Calculated properties

Calculations on BaIrIn2 [Cmcm] (r2SCAN structure, axes a < c < b) with r²SCAN yield a ρλ along the a axis at constant λ of 16.7 ×10⁻¹⁶ Ω m², a ρ₀λ product along b (constant mean free path approximation) of 35.6 ×10⁻¹⁶ Ω m², a ρ₀λ product along c (constant mean free path approximation) of 18.3 ×10⁻¹⁶ Ω m² and a ρ$_{0λ}$ from the directionally averaged conductivity in the constant-mean-free-path approximation of 21.0 ×10⁻¹⁶ Ω m².
With HSE06, we obtain for an adatom of Ti on free-standing monolayer 1T-PtSe2 a lowest-energy charge state for a mid-gap Fermi level of 0.00 e, a highest stable charge state of 1 e and a most negative stable charge state of -1 e.
Calculations on a pair of neutral Ag and Ir atoms in vacuum (lowest electronic state found, relative to the separated-atom limit) with scalar-relativistic r2SCAN (remark: not checked against measurements; lacks spin-orbit coupling, which matters here) yield a potential energy of interaction with the atoms 1.8 Å apart of 5.982 eV, a potential energy of interaction with the atoms 2 Å apart of 0.781 eV, a potential energy of interaction with the atoms 2.2 Å apart of -1.301 eV and a potential energy of interaction with the atoms 2.4 Å apart of -1.964 eV.
Calculations on a Zn atom (bonded to 4 O at 1.87 to 2.10 Å) in amorphous In-Ga-Zn-O (In:Ga:Zn = 1:3:2) (no defects, quench #4) with r2SCAN with semicore states (remark: such values missed their lab check; a learned potential made the glass) yield an electric quadrupole interaction constant C_Q(⁶⁷Zn) of 24.6 MHz.
With a collision-limit estimate on ωB97M-V//PBE0-D3(BJ), we obtain for the gas-phase reaction TiCl4(NH3) → TiCl4 + NH3 (remark: not checked against measurements) a log10 k$_{∞}$ (s⁻¹), upper bound, 200 °C of 10.0, a log10 k$_{∞}$ (s⁻¹), upper bound, 300 °C of 11.2 and a log10 k$_{∞}$ (s⁻¹), upper bound, 400 °C of 12.1.
Calculations on an ordered alloy with phosphorus at a site fraction x = 1/8 on the nitrogen sublattice of AlN (aluminum nitride) [P6$_{3}$mc] (wurtzite, charge-neutral Al$_{8}$N$_{7}$P supercell, space group P3m1, uniaxial tension along [0001], other stress components relaxed) with PBEsol yield a σ$_{true}$ (tension, ε = 1%) of 2.79 GPa, a σ$_{true}$ (tension, ε = 2.5%) of 7.05 GPa, a σ$_{true}$ (tension, ε = 5%) of 14.1 GPa, a σ$_{true}$ (tension, ε = 7.5%) of 20.7 GPa, a σ$_{true}$ (tension, ε = 10%) of 26.4 GPa and a σ$_{true}$ (tension, ε = 12%) of 29.3 GPa.
With RPBE, we obtain for fcc-Rh(111)/N/fcc-Rh(111) with an interfacial N areal density of 3.6 nm⁻² (from bottom to top, no twist between close-packed directions, aligned leads) (remark: the same calculation in r2SCAN missed its lab check; an idealized interface) a work of separation for the easiest cleavage plane of 2.44 J/m2.
Calculations on a rutile TiO$_{2}$ supercell (8 formula units) containing 1 oxygen vacancy and 2 Ga substituting for Ti (film orientation: (110), biaxial strain: 0%, space group: Cm, configuration: lowest in energy found, axes: ideal rutile with a ≤ b, conditions: single domain, 0 K, fixed strain) with r2SCAN+rVV10 with PBEsol's Born charges and ε∞ (remark: this method missed its lab check; functionals disagree on whether it's polar; for one orientation of the dopants; the cell is polar, so this may be a frozen ferroelectric's response; undoped rutile TiO2 comes out much too soft) yield an average static permittivity ⟨ε$_{s}$⟩ of 188, an out-of-plane static dielectric constant of 84.2, a static dielectric tensor component ε$_{aa}$ of 254, a static permittivity in the b direction of 254 and a c-axis static κ of 54.7.
Calculations on gaseous GeCl2(OMe) (name: dichloro(methoxo)germanium) with binary-encounter-Bethe (BEB) theory on Hartree-Fock orbitals with an ωB97M-V threshold (remark: not checked against measurements) yield a peak value of the total electron ionisation cross-section Q$_{ion}$ of 12.9 Å² and an electron energy E$_{max}$ at peak ionization cross section of 75 eV.
With r²SCAN, we obtain for polar orthorhombic (Pca21) Hf0.5Zr0.5O2 with Ga on 6.25% of the cation sites and compensating vacancies on 1.56% of the O sites ((111) film at 0% biaxial strain, one quasi-random Hf15Zr15Ga2O63 cell, uniform polarization reversal with oxygen crossing the cation planes, through Pbcm) (remark: not checked against measurements) a ferroelectric switching barrier of 155.0 meV per formula unit, an energy of the switched state relative to the initial state, with the dopant sites unchanged of 7.2 meV per formula unit and a half the switched polarization along c of 72.6 μC/cm².
Calculations on the electron-attachment-induced cleavage of vapor-phase AuCl$_{3}$ into neutral AuCl$_{2}$ and the atomic chlorine anion with r2SCAN-D4//ωB97X-D3(BJ) (remark: not checked against measurements) yield a 0 K thermochemical limit for the reaction of -2.25 eV.
With r²SCAN, we obtain for an O atom (bonded to 3 In and 1 Ga; 2.30 Å from the defect) at interstitial H (charge -1; as H on metal; nearest metals Ga at 1.6 Å, In at 2.7 Å, Ga at 2.7 Å, Ga at 2.9 Å and Zn at 2.9 Å) in low-density a-InGaZnO$_{4}$ model with ρ = 5.24 g·cm⁻³ (remark: such values missed their lab check; a learned potential made the glass; usually not the lowest form at this charge) an electric quadrupole coupling constant C_Q of the O-17 nucleus of 4.24 MHz and a quadrupolar asymmetry of 0.46.
Calculations on the reaction MoCp2H2 → MoH(C5H5)2* + H* (MoCp2H2 = bis(cyclopentadienyl)dihydridomolybdenum) on clean Ru(0001) surface (1.01 nm² supercell) with r2SCAN+rVV10 (remark: a structure isn't fully relaxed) yield a Mo–H separation at the saddle point for the bond that breaks of 2.21 angstrom and a lower bound on the imaginary frequency along the reaction coordinate at the transition state of 545 cm⁻¹.
Calculations on the reaction Ta((CH3)3CNH)(NH3)* → Ta((CH3)3CN)(NH3)* + H* on N-terminated ε-TaN(10-11) with harmonic transition-state theory on rev-vdW-DF2 (remark: this method missed its lab check on barriers; the barrier may be too low, as DFT didn't follow the whole path) yield a 200 °C forward rate constant, log10(k/s⁻¹) of 6.5, a 300 °C forward rate constant, log10(k/s⁻¹) of 7.7, a 400 °C forward rate constant, log10(k/s⁻¹) of 8.6 and a base-10 logarithm of the per-site reverse rate constant in s⁻¹ at 300 °C and unit coverages of -1.0.
Calculations on an unsupported 3-cation-layer slab model of the (01$\bar{1}$2) surface of α-Ga$_{2}$O$_{3}$ (corundum, R$\bar{3}$c) (Miller indices referred to a 5.0 × 5.0 × 13.4 Å cell, clean surface) with PBEsol on r2SCAN+rVV10 geometries (remark: not checked against measurements) yield a surface energy γ (mean of both faces) of 1.5 J/m2, an energy relative to the bulk β (C2/m) phase of 850.8 meV per cation, an energy of the crystal that it was cut from relative to the bulk β (C2/m) phase of 24.7 meV per cation and an absolute difference in E$_{vac}$ between the top and bottom surfaces of 1.28 eV.
Calculations on Al(EtCp)I adsorbed on Al/Ir-terminated IrAl(110) with rev-vdW-DF2 (remark: this method missed its lab check; some starts fell apart, so it may be short-lived) yield a reaction energy to form it from solid aluminum and gaseous CH$_{4}$, HI and H$_{2}$ of 2.64 eV.